Calculated properties

Task: estimate the a mean-field microkinetic model on r2SCAN+rVV10//rev-vdW-DF2 (worse than guessing on published processes) result for thermal ALD of Ru on Ru(0001) using RuH2(PF3)4 and (CH3)2NNH2 (doses: 10 Pa for 2 s then 100 Pa for 10 s, with 5 s purges) (remark: this model missed its lab check; unlimited, CVD-like growth from an endless supply of gas, with solid C favoured; the precursor alone deposits more if its residues can form a compound; not yet steady).
Answer: net Ru GPC at 300 °C 0.36 atoms/nm²

Task: estimate the a mean-field microkinetic model on optB88-vdW//rev-vdW-DF2 (worse than guessing on published processes) result for the Ru3(CO)12 → SiHCl3 → H2 thermal ALD cycle for RuSi on the Ru/Si-terminated RuSi(110) substrate (CsCl structure type) (doses: 10 Pa for 2 s then 100 Pa for 10 s then 100 Pa for 10 s, with 5 s purges) (remark: this model missed its lab check; growth from the precursor alone may be false; the model has no sink for the precursor's carbon, so any that stays limits growth; unlimited, CVD-like growth from an endless supply of gas, off the film's composition).
Answer: net Ru GPC at 300 °C 74000 atoms/nm² and net Si GPC at 300 °C 4.0 atoms/nm²